## Nb2W3S5Se5 [Cm]
r2SCAN results
remark: doubtful: it includes the strain energy of another functional's geometry
E_form: -0.88 eV atom⁻¹

## Nb3HfO8 (niobium hafnium oxide) [Immm], point defect F_O (site 3 of 5), substitution level 1/16
r2SCAN results
lattice parameter a: 7.032 Å
lattice parameter b: 6.902 Å
c lattice constant: 11.99 Å
avg. dopant–NN distance (3 neighbors): 2.270 Å
relative variation of the volume per atom: 0.751 %

## CoNi2Si6 (cobalt nickel silicide) [I4/mmm], (100) slab, 7.6 Å thick film
r2SCAN results
workfunction: 5.00 eV

## GeSiO4(100) surface [P-421m], 8.6 Å thick film
SCAN results
remark: doubtful: it includes the strain energy of another functional's geometry
surface energy per unit area: 1.30 J/m²

## AlB2-type ThAl2(11-20) surface, 6.6 Å thick film
PBEsol results
surface energy per unit area: 1.60 J/m²

## HgZn3Te2Se2 [Cm]
HSE06@PBE results
calculated energy band gap: 1.02 eV

## wurtzite InSb(10-10) surface, 8.0 Å thick film
PBEsol results
calculated energy band gap: 0.66 eV
expt.: bulk InSb (cubic, F-43m): band gap = 0.18 eV (300 K)

## SnGeO4 [Cmmm]
HSE06 results
calculated largest gap near EF: 2.782 eV
calculated energy gap between occupied and unoccupied states: 2.782 eV

## chalcopyrite CuGaSe2(110) surface, 7.9 Å thick film
PBE+D3(BJ) results
ionization potential (IP): 5.12 eV

## Li3NbTe4 (lithium niobium telluride) [P-43m]
PET-OMAD-S (machine-learned potential) results
average volume per atom: 34.1 Å³ per atom

## Ga5P2As3(100) surface [Imm2], 7.9 Å thick film
PBEsol results
ionization potential (IP): 5.10 eV

## Li9BiSb2 (lithium bismuth antimonide) [Immm]
vdW-DF2 results
harmonic mean of the directional hole effective masses: 0.283 m₀
highest phonon frequency at q = 0 for the cell used in the calculation: 374.6 1/cm
formation energy referenced to the Fm-3m phases of Li3Bi and Li3Sb: 1.202 meV atom⁻¹

## Sr2NiWO6 (strontium nickel tungsten oxide) [I4/m], vanadium dopant on a W site, substitution level 1/4
mBJ results
net spin magnetization integrated over the cell: 7 Bohr magnetons
largest atomic spin magnetic moment: 1.670 Bohr magnetons

## In2Al3Sb2As3 [Cm], point defect Te_Sb (next to 1 Al and 3 In), substitution level 1/6
PBEsol results
remark: doubtful
substitution energy E_sub: -0.03 eV

## GaAlP2 (gallium aluminum phosphide) [Pmc21], (110) slab, 10.0 Å thick film
PET-OMat-S (machine-learned potential) results
surface energy per unit area: 0.72 J/m²

## Mn2Fe3 intermetallic [Fmmm], (010) slab, 5.9 Å thick film
PBEsol results
remark: doubtful
workfunction: 4.98 eV